r2SCAN+rVV10 gives polar orthorhombic (Pca21) Hf0.5Zr0.5O2 with Ti on 6.25% of the cation sites ((111) film at +3% biaxial strain, one quasi-random Hf15Zr15Ti2O64 cell, uniform polarization reversal with the polar and spacer layers swapping roles) (remark: not checked against measurements; another path to the same state is lower) a ferroelectric switching barrier of 32.9 meV per formula unit.
scalar-relativistic r2SCAN gives a single gas-phase pair of neutral Si and In atoms (lowest-energy electronic solution found, vs. two non-interacting atoms) (remark: not checked against measurements) an E_int at R = 2 Å of -0.124 eV and an E_int at R = 2.2 Å of -1.682 eV.
rev-vdW-DF2 gives CF3COOH adsorbed on TiN(111), with a full layer of NH in the places of the next N (coverage 1.08 per nm², intact) (remark: not checked against measurements; an idealized termination) an adsorption energy E_ads (negative = exothermic) of -0.60 eV.
r2SCAN gives an Al atom dissolved interstitially in amorphous CaMgSi2O6 (for q = 0, averaged over cells with only the lowest-energy site of each counted) (remark: not checked against measurements; a learned potential made the glass; charge or spin leaves the guest in some cells) a solution energy relative to bulk Al of 0.60 eV and an incorporation energy relative to an isolated Al atom of -2.99 eV.
ωB97M-V//ωB97X-D3(BJ) gives gaseous Co(PF3)3 (name: tris(trifluorophosphine)cobalt) (remark: not checked against measurements; the double hybrid and the other functionals disagree) an EA_vert of 1.36 eV, an adiabatic EA of 2.17 eV and a vertical detachment energy of the anion of 3.26 eV.
optB88-vdW//rev-vdW-DF2 predicts that CH2NH2 adsorbed on Al-terminated Al3Ti(110) (remark: the same calculation in rev-vdW-DF2 missed its lab check) has a ΔE_form with CH4, NH3 and H2 gases as the energy reference of 0.47 eV.
DD-r2SCAN gives Mg_Si-v_N in beta-Si3N4 [P63/m] (N site surrounded by 3 Si atoms averaging 1.73 Å away, m_tot(q = -1) = 0 μB, m_tot(q = -2) = 1 μB) (remark: such values missed their lab check) a structural relaxation energy of the q = -1 state from the atomic positions of the q = -2 state of 0.99 eV, a dimensionless Huang–Rhys coupling constant S for the defect relaxing in charge state -1 from its charge -2 geometry of 23, an effective mode energy in charge state -1, one-dimensional -1/-2 configuration coordinate of 37 meV, a structural relaxation energy of the q = -2 state from the atomic positions of the q = -1 state of 1.05 eV, a dimensionless Huang–Rhys coupling constant S for the defect relaxing in charge state -2 from its charge -1 geometry of 23 and an effective mode energy in charge state -2, one-dimensional -1/-2 configuration coordinate of 40 meV.
harmonic transition-state theory on optB88-vdW//rev-vdW-DF2 gives N2H4* → 2 NH2* on NH-precovered Mo(110) (12.5 NH/nm²) (cell cross-section 1.12 nm^2) (remark: the same calculation in rev-vdW-DF2 missed its lab check on clean surfaces' barriers; the barrier may be too high, as the path starts above the reactants' lowest state) a log10(k_1/s⁻¹), forward step, T = 200 °C of 1.8, a log10(k_1/s⁻¹), forward step, T = 300 °C of 3.7, a log10(k_1/s⁻¹), forward step, T = 400 °C of 5.0, a log10 of the backward rate constant in site⁻¹ s⁻¹ at 300 °C and unit coverages of -16.6 and a log10 of the reactive sticking coefficient at 300 °C, neglecting site blocking by the layer of -6.8.
PBEsol + Boltzmann transport with a constant mean free path predicts that BaCd2 [Imma] (r2SCAN structure, axes a < b < c) (remark: not checked against measurements) has a three-axis-averaged transverse orbital Δρ/ρ(0) at Bℓ = 100 T nm (ℓ the mean free path) of 4.8 %, a three-axis-averaged transverse orbital Δρ/ρ(0) at Bℓ = 1000 T nm (ℓ the mean free path) of 96 %, an ordinary (orbital) longitudinal magnetoresistance averaged over three axes at a field–mean-free-path product of 100 T nm of 2.2 % and an ordinary (orbital) longitudinal magnetoresistance averaged over three axes at a field–mean-free-path product of 1000 T nm of 28 %.
r2SCAN+rVV10 gives a shorted capacitor of tetragonal (P4mm) KNbO3 (001) between V(001) electrodes (17 cation planes thick, ending in NbO2, bcc V strained to fit the film, abrupt single-domain model, planes counted from the interface that the polarization points away from) (remark: not checked against measurements; the electrode is strained by up to 5.8%) an out-of-plane polar cation–anion displacement δ_z in cation plane 1 of 0.11 Å, an out-of-plane polar cation–anion displacement δ_z in cation plane 2 of 0.12 Å, an out-of-plane polar cation–anion displacement δ_z in cation plane 3 of 0.12 Å, an out-of-plane polar cation–anion displacement δ_z in cation plane 4 of 0.08 Å, an out-of-plane polar cation–anion displacement δ_z in cation plane 5 of 0.12 Å and an out-of-plane polar cation–anion displacement δ_z in cation plane 6 of 0.07 Å.
r2SCAN gives Pt_Ti in TiC [Fm-3m] (Δμ_i ≤ 0 and vacancy E_f ≥ 0 as the only bounds on the rich limits, no limits from other compounds) (remark: not checked against measurements) a heat of solution of bulk platinum at the Ti-rich limit of 3.42 eV and a heat of solution of bulk platinum at the C-rich limit of 2.62 eV.
transition-state theory on HSE06-D3(BJ)//r2SCAN+rVV10 predicts that the etch step (*Si)2(*SiH)SiF + HF(g) → (*Si)2SiF2 + *SiH2 (HF breaking the Si-Si dimer bond; biaxially strained by -2%) on H-terminated Si(100)-(2×1), one H per dimer atom (1.14 nm^2 surface supercell) (remark: r2SCAN+rVV10 missed its lab check on barriers) has a log10(rate/s⁻¹) per free site, from the gas at 1 Torr and 25 °C of -17.2, a log10(rate/s⁻¹) per free site, from the gas at 1 Torr and 250 °C of -8.5, a log10(rate/s⁻¹) per free site, from the gas at 1 Torr and 600 °C of -3.7, a log10 k (k in s⁻¹) at 25 °C, starting from the adsorbed state of -12.4, a log10 k (k in s⁻¹) at 250 °C, starting from the adsorbed state of -1.7 and a log10 k (k in s⁻¹) at 600 °C, starting from the adsorbed state of 4.0.
r2SCAN gives N_i-N_i in 4H-SiC [P63mc] (4H polytype, 0 charge state, C1 symmetry) a defect bond length d_N-C (shortest) of 1.431 Å, a 2nd-shortest N-C bond distance at the defect site of 1.459 Å and a net spin magnetic moment of 0 μ_B.
RPBE + defect scattering theory gives C_i in NiAl [Pm-3m] (remark: not checked against measurements; another form has nearly the same energy) a specific residual resistivity (dilute limit) of 8.50 μΩ cm per at.%.
r2SCAN-D4//rev-vdW-DF2 gives solid SiH4 (molecular crystal, space group P212121, 4 formula units per primitive cell, hypothetical packing copied from the Ge analogue) (remark: the same calculation in rev-vdW-DF2 missed its lab check on differences between like compounds; melting and decomposition are ignored; the crystal has an imaginary mode) a log10 vapour pressure (Pa) at -175 °C of 3.5, a log10 vapour pressure (Pa) at -125 °C of 6.2, a log10 vapour pressure (Pa) at 25 °C of 8.6 and a T_subl at p_sat = 1 Torr of 84 K.
DD-PBE0 on HSE06 geometries gives Ag_Ga in InGaZnO4 [P2/m] (Ga and Zn ordered in rows, charge -1, spin 1/2, about Cs symmetry, nucleus: Zn with 5 O at 2.00 to 2.13 Å, 3.12 Å from the atom with the most spin, mean of 2 alike) a quadrupole coupling constant of ⁶⁷Zn of -10.4 MHz and a Voronoi spin population of the atom of -0.002 electrons.
PBEsol predicts that the band of the O-H stretch of OH bonded to two Zr (one mode per cell) at the reacting site before the step O-H* + SiMe3(NMe2) → O-SiMe3* + HNMe2 on hydroxylated monoclinic ZrO2(-111), with 4.5 bridging OH per nm² (1.3 nm² cell) (remark: not checked against measurements) has an integrated IR absorption intensity per cell, polarised along the surface normal of 6.7 km/mol.
harmonic transition-state theory on r2SCAN+rVV10//rev-vdW-DF2 predicts that the dissociation step MoO2(NH)Br(ad) → MoO2Br(ad) + NH(ad) on β-Mo2N(001) with mixed Mo/N termination (remark: the same calculation in rev-vdW-DF2 missed its lab check on barriers; the program warned about an electronic state) has a log10(k_1/s⁻¹), forward step, T = 200 °C of 0.4, a log10(k_1/s⁻¹), forward step, T = 300 °C of 2.7 and a log10(k_1/s⁻¹), forward step, T = 400 °C of 4.4.
PBEsol on r2SCAN geometries gives an Cu atom dissolved interstitially in amorphous TiSi2O6 (in charge state +1, mean value across supercells) (remark: not checked against measurements; a learned potential made the glass) an activation barrier for moving 10 Å from the ground-state site of 0.94 eV.
PBE0-D3(BJ) predicts that the gas-phase reaction B2H6 → 2 BH3 (remark: not checked against measurements) has a Δ_dissH(298 K) of 191.4 kJ mol⁻¹ and an entropy of reaction at 298 K and 1 bar of 144 J/(mol K).
RPBE predicts that off-center substitutional Cl at the Si site in ZrSi [Cmcm] (remark: not checked against measurements) has a defect formation energy relative to the lowest-energy Cl site at the Zr-rich limit where a native defect becomes spontaneous of 0.00 eV, a defect formation energy relative to the lowest-energy Cl site at the Si-rich limit where a native defect becomes spontaneous of 1.16 eV and a relative formation energy of Cl (most stable site = 0) at chemical potentials midway between the two limits of 0.00 eV.
harmonic transition-state theory on optB88-vdW//rev-vdW-DF2 predicts that the reaction Hf(N(CH3)2)2* + H* → Hf(N(CH3)2)* + HN(CH3)2* on Si-terminated HfSi(210) (axes b < c < a) (remark: the same calculation in rev-vdW-DF2 missed its lab check on barriers; a lower minimum lies just before the saddle; no saddle was found on the path) has a log10 of the forward rate constant in s⁻¹ at 200 °C, per site at unit coverages of -1.6, a log10 of the forward rate constant in s⁻¹ at 300 °C, per site at unit coverages of 1.1 and a log10 of the forward rate constant in s⁻¹ at 400 °C, per site at unit coverages of 3.0.
LAK on r2SCAN geometries gives an O atom (bonded to 2 Ga and 1 Zn; to 1 In, 2 Ga and 1 Zn without the defect; 2.69 Å from the defect) at an O vacancy (charge +2; the missing O was bonded to 2 Ga and 1 Zn; nearest metals Zn at 2.0 Å, Ga at 2.2 Å, Ga at 2.3 Å, Ga at 2.5 Å and Ga at 3.3 Å) in amorphous mixed oxide of indium, gallium and zinc in the atomic proportions 2:1:1 (remark: such values missed their lab check; a learned potential made the glass) a ¹⁷O quadrupolar coupling constant C_Q of -3.42 MHz.
HSE06 on r2SCAN geometries predicts that a Zn atom (bonded to 4 O; to 5 O without the defect; 3.47 Å from the defect) at an O vacancy holding two H (charge 0; as two H on metals; the missing O was bonded to 4 In; nearest metals In at 2.1 Å, In at 2.2 Å, In at 2.6 Å, In at 2.6 Å and In at 3.3 Å) in amorphous In-Ga-Zn oxide (In:Ga:Zn = 4:2:3) (remark: such values missed their lab check; a learned potential made the glass; the sign means little, as η is near 1) has a ⁶⁷Zn C_Q of 17.0 MHz.